Simulation summary

compound & space group & case & method & remark & result \\
\hline
gas-phase ion-pair formation e⁻ + IrCp(vtms)(CO) → IrCp(CO)⁻ + SiMe3(vinyl)⁺ + e⁻ & - & vtms: vinyltrimethylsilane & r2SCAN-D4//ωB97X-D3(BJ) & not checked against measurements & thermochemical threshold energy at 0 K 9.85 eV \\
MoCp2Cl2 adsorbed on Mo(110) precovered with 3.4 C2H5 per nm² & - & 1.75 nm² cell & optB88-vdW//rev-vdW-DF2 & the same calculation in rev-vdW-DF2 missed its lab check on clean surfaces; an adsorbed state may be short-lived; it may split as it lands & adsorption energy (negative if bound) -2.38 eV; change in adsorption energy from the clean surface (positive if weaker) 0.71 eV \\
clean Si(001)-2×1 & - & band of the Ge-B stretch of BH2 bonded to two Ge (the lower in wavenumber of 2 such; one mode per cell) at the reacting site after the step BH3(g) → BH2* + H* (at the two atoms of one dimer (bare Ge and bare Ge)), 2.4 nm² cell & GGA-PBEsol & not checked against measurements; the product may have lower forms; rough, from few k-points & infrared intensity (per cell, summed over both in-plane directions) 17 km/mol \\
gaseous AlCl2(NEt2) & - & name: dichloro(diethylamido)aluminium & binary-encounter-Bethe (BEB) theory on G0W0 levels//ωB97X-D3(BJ) & not checked against measurements & electron-impact ionization rate coefficient (Maxwellian electrons, kT = 2 eV) 4.6e-16 m³/s; electron-impact ionization rate coefficient (Maxwellian electrons, kT = 3 eV) 4.1e-15 m³/s; electron-impact ionization rate coefficient (Maxwellian electrons, kT = 5 eV) 2.9e-14 m³/s; electron-impact ionization rate coefficient (Maxwellian electrons, kT = 10 eV) 1.6e-13 m³/s \\
hydroxylated monoclinic HfO2(-111), with 2.3 terminal OH, 2.3 bridging OH and 2.3 H2O per nm² & - & surface Hf atom (bonded to 6 O, and to O of the adsorbate; 1.9 Å below the adsorbate-free surface's top heavy atom) beside reacted hexafluoroacetylacetone (enol) (split into C5HF6O2 (on Hf) and H (on O)), coverage 0.76 per nm² & r2SCAN+rVV10 & other products may be lower & shortest bond length Hf-O 2.03 Å; longest bond length Hf-O 2.36 Å; bond length Hf-O (to the adsorbate) 2.27 Å \\
an O vacancy with added 2 F near the interface of monoclinic HfO2(001) on amorphous SiO2 & - & 5.9 Å into the monoclinic HfO2 from interface 1 & HSE & one site in one model; its depth differs with its charge; not checked against measurements & binding energy (positive if bound) relative to 2 free F atoms (Fermi level at mid-gap of monoclinic HfO2) 9.45 eV; binding energy (positive if bound) relative to 2 free F atoms (Fermi level at the CBM of monoclinic HfO2) 11.12 eV \\
gaseous IrH2(OH)(PF3)3 & - & - & ωB97X-D3(BJ) & - & dipole moment 1.61 D \\
clean NiSi(010) (Pnma setting, b the shortest axis) & - & surface Ni atom (bonded to 4 Si, and to Cl and W of the adsorbate; 0.3 Å above the adsorbate-free surface's top heavy atom) beside reacted WCl5 (split into Cl4W (on Ni and Si) and Cl (on Si)), adsorbed at an areal density of 0.89/nm² & r2SCAN+rVV10 & the thin slab distorts; the surface is metastable, as it has a lower form; other products may be lower & shortest bond length Ni-Si 2.24 Å; longest bond length Ni-Si 2.38 Å; bond length Ni-Cl (to the adsorbate) 2.29 Å; bond length Ni-W (to the adsorbate) 2.83 Å \\
a-InGaZnO (In:Ga:Zn = 3:1:2) & - & O atom (bonded to 1 In and 3 Zn; 3.90 Å from the defect) at interstitial H (charge -1; as a hydroxyl; nearest metals Ga at 2.3 Å, Zn at 2.6 Å, In at 2.7 Å, Ga at 2.8 Å and In at 2.8 Å) & r²SCAN & such values missed their lab check; a learned potential made the glass; it may ionize in a larger cell; metals trap two of the electrons, and in HSE06 such forms are almost never as stable as charge +1 & quadrupole coupling C_Q of ¹⁷O 1.71 MHz; field-gradient asymmetry η 0.32 \\
corundum (aluminum oxide) & - & La$_{Al}$-C$_{Al}$ pair, charge -2, spin 1/2, about C1 symmetry, nucleus: O with 1 C at 1.41 Å, 2 Al at 1.87 to 1.91 Å and 1 La at 2.19 Å, 1.41 Å from the atom with the most spin & HSE & - & principal ¹⁷O hyperfine value (smallest in size) 0.34 MHz; principal ¹⁷O hyperfine value (middle in size) -1.80 MHz; principal ¹⁷O hyperfine value (largest in size) -30.2 MHz; core-polarization part of the isotropic ¹⁷O hyperfine coupling 5.77 MHz \\
fully OH-capped 4H-SiC(0001) surface, one OH per topmost Si & - & ordered monolayer of the silanetriol C4H12O3Si (O-H* + R-Si(OH)3 → O-Si(OH)2R* + H2O, R = butyl), grafting density 4.07 molecules/nm², 1 per simulation cell & rev-vdW-DF2 & this kind of calculation missed its lab check; on the hexagonally stacked one of this polytype's two terraces; the silanes aren't cross-linked & monolayer thickness (from the uncoated surface's top atom to the molecules', not counting H) 6.4 Å \\
zinc-blende SiGe & F$\bar{4}$3m & O$_{i}$-H$_{i}$ pair, atomically ordered alloy, net magnetization 0 μB/cell (q = +1), 1 μB/cell (q = 0), metastable structure at q = +1 & r²SCAN & one charge is never the lowest (negative U); the carrier moves to other atoms on the way, and a lower barrier may exist; one vibration describes it poorly; such barriers missed their lab check, and real ones can be far lower & classical capture barrier from the configuration-coordinate curves (hole capture at charge 0) 0.24 eV \\
a-InGaZnO (In:Ga:Zn = 1:2:1) & - & O atom (bonded to 1 Ga and 2 Zn; 3.32 Å from the defect) at an O vacancy holding two H (charge 0; as two H on metals; the missing O was bonded to 2 Ga and 1 Zn; nearest metals Zn at 1.7 Å, Ga at 1.9 Å, Ga at 2.1 Å, Ga at 3.1 Å and Zn at 3.3 Å) & LAK on r2SCAN geometries & such values missed their lab check; a learned potential made the glass & quadrupole coupling C_Q of ¹⁷O 4.61 MHz \\
argutite (germania) & - & Co$_{i}$ center & HSE & a lower state may be missing; less sure for a partly filled d or f shell; the host's gap may be too narrow; this method missed its lab check & transition level above valence band (+3/+2) 1.45 eV; transition level below conduction band (+3/+2) 2.33 eV; transition level above valence band (+2/+1) 2.99 eV; transition level below conduction band (+2/+1) 0.79 eV \\
(0001)-oriented hexagonal La$_{2}$O$_{3}$ with a hydroxylated surface carrying 10.0 OH sites per nm² & - & reacted SiMe3Cl (split into C3H9Si (on O) and Cl (on La)), adsorbed at an areal density of 0.83/nm² & r2SCAN on r2SCAN+rVV10 geometries & one of several forms of this termination; the surface is metastable, as it has a lower form; other products may be lower & shift of the vacuum level by the adsorbate (relative to the adsorbate-free surface) 0.72 eV \\
missing O atom with N added, near the boundary of amorphous HfO$_{2}$ on amorphous In$_{2}$O$_{3}$ & - & in the amorphous HfO$_{2}$, 2.0 Å away from interface 1 & HSE & one site in one model; a metastable level; the defect moves or rebonds away from this site; includes a wider rearrangement of the stack; this method missed its lab check & transition level above valence band of amorphous In2O3 (+3/+2) 1.75 eV \\
gas-phase dissociative ionization e⁻ + Zr(OMe)4(OMe2) → Zr(OMe)3(OMe2) + OCH3⁺ (rearranged) + 2 e⁻ & - & - & B2GP-PLYP-D3(BJ)//ωB97X-D3(BJ) & not checked against measurements & thermochemical threshold energy at 0 K 12.10 eV \\
H-covered Ge(001)-2×1 & - & reaction SiH2Cl2(g) + H* → SiH2Cl* + HCl(g) (exchange with a surface group; the molecule's Si atom gives one of its own H atoms to the leaving group, and takes the surface's) at a surface Sn atom next to Ge, 2.56 nm² cell & r2SCAN+rVV10 & not checked against measurements & adsorption energy before reaction (negative if bound) -0.27 eV; reaction energy (from the separated reactants to the separated products) 0.51 eV; reaction energy (from the separated reactants to the adsorbed products, before desorption) 0.24 eV; desorption energy of the gaseous product 0.28 eV \\
gaseous GaH2(OSiMe3) & - & name: dihydrido(trimethylsiloxo)gallium & binary-encounter-Bethe (BEB) theory on G0W0 levels//ωB97X-D3(BJ) & not checked against measurements & electron-impact ionization rate coefficient (Maxwellian electrons, kT = 2 eV) 3.4e-16 m³/s; electron-impact ionization rate coefficient (Maxwellian electrons, kT = 3 eV) 3.2e-15 m³/s; electron-impact ionization rate coefficient (Maxwellian electrons, kT = 5 eV) 2.3e-14 m³/s; electron-impact ionization rate coefficient (Maxwellian electrons, kT = 10 eV) 1.2e-13 m³/s \\
β-gallium(III) oxide & - & Zn$_{Ga}$-Si$_{Ga}$ pair, charge +1, spin 1/2, on the Ga site with 4 O at a mean 1.84 Å and the Ga site with 4 O at a mean 1.84 Å, about C1 symmetry, nucleus: Ga with 4 O at 1.82 to 1.87 Å, 3.25 Å from the atom with the most spin & DD-PBE0 on HSE06 geometries & the sign means little, as η is near 1 & quadrupole coupling eQVzz/h of ⁶⁹Ga 19.4 MHz \\
surface-hydroxylated m-ZrO$_{2}$($\bar{1}$11) (4.5 OH_br/nm²) & - & Zr atom (in C7H10NZr; bonded to N and 6 C, and to 2 O of the surface) of the adsorbed product of the step O-Zr(C5H5)(NMe2)2* → O-Zr(C5H5)(NMeCH2)* + HNMe2 (earlier: ZrCp(NMe2)3 binds at O-H and loses NMe2 as HNMe2), adsorbed at an areal density of 0.75/nm² & r2SCAN ΔSCF on r2SCAN+rVV10 geometries & not checked against measurements; the product may have lower forms; less sure for a transition metal in a compound & core-level Zr 3d5/2 binding-energy shift (relative to Zr bonded to 3 N and 5 C in gaseous ZrCp(NMe2)3) -0.55 eV; initial-state part of the Zr 3d5/2 shift (relative to Zr bonded to 3 N and 5 C in gaseous ZrCp(NMe2)3) 0.27 eV; final-state (screening) part of the Zr 3d5/2 shift (relative to Zr bonded to 3 N and 5 C in gaseous ZrCp(NMe2)3) -0.82 eV \\
H interstitial near the SiO$_{2}$/GaN(1$\bar{1}$00) interface & - & depth of 3.3 Å in amorphous SiO$_{2}$ from interface 1, 1 O neighbor(s) in charge state +1, 1 Si neighbor(s) in charge state -1 & HSE & one site in one model & net spin moment (charge state 0) 1 μB; intrinsic atomic orbital (IAO) charge of the H atom (charge state 0) 0.02 e; largest Hirshfeld spin of one atom, on H (charge state 0) 0.76 μB \\
amorphous In-Ga-Zn oxide (In:Ga:Zn = 1:1:4) & - & O atom (bonded to 1 Ga and 3 Zn; 2.87 Å from the defect) at an O vacancy (charge 0; the missing O was bonded to 2 Ga and 2 Zn; nearest metals Ga at 1.5 Å, Ga at 1.6 Å, Zn at 2.5 Å, Zn at 2.8 Å and Zn at 3.3 Å) & r²SCAN & such values missed their lab check; a learned potential made the glass; includes a lasting rearrangement of the glass & quadrupole coupling C_Q of ¹⁷O 1.21 MHz; field-gradient asymmetry η 0.50 \\
amorphous In-Zn oxide (In:Zn = 2:1) & - & In atom (bonded to 5 O; 3.12 Å from the defect) at interstitial H (charge -1; as a hydroxyl; nearest metals Zn at 2.4 Å, Zn at 2.5 Å, Zn at 2.5 Å, Zn at 2.6 Å and In at 3.0 Å) & r²SCAN & not checked against measurements; a learned potential made the glass; it may ionize in a larger cell; metals trap two of the electrons, and in HSE06 such forms are almost never as stable as charge +1; without the cell's charged background, about 0.2 eV higher per unit of positive charge; with the core hole its sign may differ & initial-state In 1s binding-energy shift (relative to its element's mean in the defect-free film) -0.04 eV; initial-state In 1s binding-energy shift (relative to the same atom without the defect) 0.05 eV \\